DFT results

| formula | symmetry | experimental value | functional | remark | formation energy from the elements [eV atom⁻¹] |
|---|---|---|---|---|---|
| KInSe2 | R-3m | - | PBEsol | - | -0.85 |
| PbSnSSe | Pmm2 | - | rVV10 | - | -0.55 |
| Ag2Co3Cu2 | Cm, no. 8 | - | MACE-MPA-0 (machine-learned potential) | - | 0.28 |
| Mg2SbAs3 | Cmc21 | - | r2SCAN | - | -0.35 |
| Cd3S2Se4Zn3 | Cm, no. 8 | - | vdW-DF3-opt2 | doubtful: it includes the strain energy of another functional's geometry | -0.65 |
| BrI2K3 | Imm2, no. 44 | - | r2SCAN | - | -1.77 |
| Al4Cu3GeLa2 | P-4m2, no. 115 | - | mBEEF | doubtful: it includes the strain energy of another functional's geometry | -0.50 |
| C5Mo2Ti2W | R3m, no. 160 | - | PET-OMAD-S (machine-learned potential) | - | -0.36 |
| Cu3W13 | Amm2 | - | HSE06 | - | 0.32 |
| GeHfNbTi | P4mm, no. 99 | - | PET-MAD-S 1.6 (machine-learned potential) | - | -0.35 |
| Hf2NbC2N | Imm2 | - | PBEsol | - | -1.18 |
| IrNb4Ti5 | P4/mmm, no. 123 | - | PET-OMAD-S (machine-learned potential) | - | -0.16 |
| PtS3SeW | P3m1, no. 156 | - | rVV10 | - | -0.41 |
| PdY | Cmcm, no. 63 | PdY (phase not stated): formation enthalpy -190 kJ/mol (298 K, high temperature calorimetry) | MACE-MPA-0 (machine-learned potential) | - | -0.91 |
| Ag4Hg2SSeSi2Te6 | P1, no. 1 | - | MACE-MPA-0 (machine-learned potential) | - | -0.17 |
| CdPbSe4Sn2 | Cmmm, no. 65 | - | rSCAN | doubtful: it includes the strain energy of another functional's geometry | -0.52 |
| Zr2CoZn | P4/mmm | - | vdW-DF | not the ground state; doubtful: it includes the strain energy of another functional's geometry | -0.26 |
| Ca3Sc2ZrO9 | P-3m1 | - | vdW-DF-cx | doubtful: it includes the strain energy of another functional's geometry | -3.14 |
| Ag2CdSiS3Te | Cm | - | PBEsol | - | -0.36 |
| Ni3O4Sr | Cmmm, no. 65 | - | r²SCAN-L | doubtful: it includes the strain energy of another functional's geometry | -1.43 |
| zinc sulfide (ZnS) | P3m1, no. 156 | ZnS (phase not stated): formation enthalpy -206 kJ/mol (298 K) | HSE06 | - | -0.95 |
| RuSiZr | P21/m, no. 11 | - | HSE06 | - | -1.04 |
| AuSi | P63/mmc, no. 194 | - | r²SCAN-L | - | 0.29 |
| CoGaRuZr | F-43m, no. 216 | - | RPA@r²SCAN | - | -0.53 |
| Ag8Bi3Cu | P3m1, no. 156 | - | r²SCAN+SOC | - | 0.24 |
| Al3Fe4GaNb4Ru4 | P-43m, no. 215 | - | r2SCAN | - | -0.44 |
| AgCuGeTe4Zn | I-4, no. 82 | - | r2SCAN | - | -0.21 |
| Co5Cu | Cmmm, no. 65 | - | mBEEF | doubtful: it includes the strain energy of another functional's geometry | -0.02 |
| CaCuFeGe2 | I-4m2, no. 119 | - | PET-OMat-S (machine-learned potential) | not the ground state | -0.32 |
| CoGeSn2Sr | I4mm, no. 107 | - | PBEsol | - | -0.43 |
| SiSn2Ti3Zr3 | P-62m, no. 189 | - | HSE06 | - | -0.71 |
| Na2SbScTe4 | P2/m, no. 10 | - | PET-OMat-S (machine-learned potential) | - | -0.83 |